DFT results

formula & functional & Sn–O internuclear separation for the new bond in the first-listed product [Å] & Mayer bond order between the newly bonded Sn and O atoms in the first product & first product's Hirshfeld charge on tin [e] & new H–C bond length in the second product [Å] & Mayer bond order (MBO) of the newly formed H–C bond in the second product \\
\hline
gas-phase reaction Sn(CH3)3(OH) + H2O → Sn(CH3)2(OH)2 + CH4 & ωB97X-D3(BJ) & 1.97 & 0.94 & 0.66 & 1.10 & 1.00 \\